{"compound": "Ca3CoN3", "space_group": "#176", "method": "DFT (r2SCAN)", "n-type DOS effective mass [m_e]": 13, "effective density of states for electrons at T = 300 K [cm^-3]": 1.1e+21, "energy separation to the next conduction band of the same spin [eV]": 0.00, "hole eff. mass [m_e]": 11, "m_h* (DOS) [m_e]": 12, "N_V (300 K) [cm^-3]": 1e+21}
{"compound": "K2NaPuF8", "space_group": "#139", "method": "r²SCAN+U", "per-atom electron population of the occupied F(2p) states": 5.5, "occupied F 2p band center relative to the valence band maximum [eV]": -1.52}